Computed values

Formula  Symmetry  Theory  Result
ScNbSi  Pnma  r²SCAN  shear modulus 61 GPa; Young's modulus 157 GPa
Pd$_{5}$PbAs  P4/mmm  PBEsol  density 11.81 g/cm³; energy above competing phases -13 meV/atom; states at Fermi level 0.40 per eV per atom
BaZr(BO$_{3}$)$_{2}$ (barium zirconium borate)  R-3c  HSE06  theoretical band gap 6.15 eV
K$_{3}$NaRu$_{2}$O$_{8}$  P-3m1  HSE06  theoretical least direct gap 2.62 eV